Simulation summary

| formula | symmetry | case | theory | remark | surface energy [J/m2] |
|---|---|---|---|---|---|
| (100)-oriented CuCsS surface | Cmcm | 7.9 Å film | GGA-PBEsol | - | 0.32 |
| (100)-oriented Ga₂NiRuCa surface | I4̄m2 | 4.1 Å film | r²SCAN | - | 1.42 |
| (010)-oriented RhIr surface | Pmmn | 11.4 Å film | GGA-PBEsol | - | 3.10 |
| (100)-oriented InPt₈ surface | I4/mmm | 4.2 Å film | r²SCAN | - | 2.21 |
| (101̄1)-oriented Ni₂PdCo₂ surface | R3̄m | 4.4 Å film | PET-OMat-S (machine-learned potential) | - | 2.09 |
| WSi2C3 | Imm2 | (010) surface, 14.3 Å film | HISS | doubtful: it includes the strain energy of another functional's geometry | 1.31 |
| (112̄0)-oriented ZnCuPdCa surface | R3m | 6.4 Å film | HSE | doubtful: it includes the strain energy of another functional's geometry | 0.98 |
| (101̄1)-oriented Au₃Ba₂ surface | R3̄m | 12.2 Å film | r²SCAN+SOC | - | 0.68 |
| ZrCu2Si2 | I4/mmm | (100) surface, 9.3 Å film | SevenNet-0 (machine-learned potential) | - | 1.51 |
| (101̄0)-oriented AlZn₂Y₄Mg surface | R3̄m | 7.3 Å film | HSE | doubtful: it includes the strain energy of another functional's geometry | 1.23 |
| (100)-oriented Cd₅OS₄ surface | I4̄m2 | 8.1 Å film | SevenNet-0 (machine-learned potential) | doubtful: the cells may differ in a second way, such as a distortion that only some of them made, so their differences needn't come from the stated change | 0.35 |
| (112̄0)-oriented YLaGeSe surface | R3m | 4.2 Å film | HSE12s | doubtful: it includes the strain energy of another functional's geometry | 0.97 |
| (112̄0)-oriented Ga₄InNAs₄ surface | R3m | 7.8 Å film | PET-MAD-S 1.6 (machine-learned potential) | - | 0.63 |
| Hf2FePtSb2 | I-42d | (110) surface, 10.9 Å film | GGA-PBEsol | - | 1.84 |
| (100)-oriented Ni₃Co surface | Imm2 | 4.9 Å film | MEAM (force field) | - | 1.98 |
| CsCrVCl6 | P312 | (11-20) surface, 12.4 Å film | r²SCAN | - | 0.31 |
| ScGaN2 | R-3m | (10-10) surface, 5.4 Å film | sX-LDA | doubtful: it includes the strain energy of another functional's geometry | 1.93 |
| (001)-oriented CoLaSr surface | Cmcm | 3.9 Å film | HSE | doubtful: it includes the strain energy of another functional's geometry | 0.53 |
| Li4SeO5 | C2/c | (001) surface, 3.9 Å film | HSE12s | doubtful: it includes the strain energy of another functional's geometry | 0.69 |
| (110)-oriented AlFeCrW surface | F4̄3m | 4.1 Å film | r²SCAN | - | 2.22 |
| (110)-oriented NiTiZr₂ surface | P4mm | 6.5 Å film | vdW-DF3-opt2 | doubtful: it includes the strain energy of another functional's geometry | 1.87 |
| (100)-oriented RhSrBaO₃ surface | C2/m | 6.5 Å film | r²SCAN | - | 0.63 |
| (010)-oriented Al₄Ni₂Ru₃Nb surface | Amm2 | 6.3 Å film | GGA-PBEsol | - | 2.29 |
| (101̄0)-oriented Nb₅Ta₄ surface | P3̄m1 | 16.1 Å film | HISS | doubtful: it includes the strain energy of another functional's geometry | 2.82 |